vdW-DF3-opt2 gives a two-dimensional crystal of h-W₂N₃ (1 layer) an E_f of -0.24 eV atom⁻¹.
DFT-PBEsol predicts that Nb₁₂CS₁₅ in Pm, #6 has a N(E) within ~0.4 eV of E_F of 0.403 states/eV per atom.
AM05 predicts that Sn-site In (site 2 of 2) in Sn₃Mg in I4/mmm, #139 (1 in 24) has a N(E) within ~0.4 eV of E_F of 0.486 states/eV per atom.
DFT-HSE06 gives a neutral vacant Rb site (12-fold site) in CoRb₃H₆ in Fm3̄m, #225 (40-atom cell) a theoretical gap between the highest occupied and lowest unoccupied levels of 2.043 eV, a net spin magnetic moment per cell of 1 μB and a maximum local spin moment of 0.294 μB.
DFT-r2SCAN gives Pt₂IrMo₃ in P2/m, #10 an E_f of -0.36 eV atom⁻¹.
HSE06+D3 predicts that Sn₂TeSe₆ in C2/m, #12 has a theoretical direct band gap of 1.508 eV.
DFT-PBEsol gives a slab cut parallel to the (001) plane of ordered LaP₀.₈As₀.₂ (about 11 Å thick ({110} on the underlying cubic axes), with Ce for the outermost La) a N(E) within ~0.2 eV of E_F of 2.094 states/eV per atom, a spin polarization ratio near the Fermi energy of 81.43 % and a maximum local spin moment of 0.746 μB.
r2SCAN+D3(BJ) predicts that Na4In4AsP3 in P1 (remark: doubtful: it includes the strain energy of another functional's geometry) has an E_f of -0.46 eV atom⁻¹.
DFT-HSE06 predicts that a (010) slab of BiMnCa₂O₆ in C2/m, #12 (5.6 Å film) (remark: not the ground state) has a net magnetization of 0.20 μ_B/atom.
As measured, Li2Te (Fm-3m) has a = 6.5 Å (fluorite, X-ray diffraction) and a density of 3.39 g/cm³ (fluorite, X-ray). DFT-PBEsol gives antifluorite Li2Te in Fm-3m a cell length a of 6.447 Å, a mass density of 3.507 g/cm^3, a ⟨d_NN⟩ of 2.792 Å and a Te–neighbour distance averaged over the 8 closest atoms of 2.792 Å.
DFT-HSE06 gives Si-site Se in tetragonal SiS₂ in I4̄2d, #122 (1 in 8) a substitutional energy of 4.60 eV.
DFT-r2SCAN predicts that Cl-site S (site 2 of 3) in BiYCl₆ in C2, #5 (1 in 24) has a net spin magnetic moment per cell of 1 μB and a maximum local spin moment of 0.751 μB.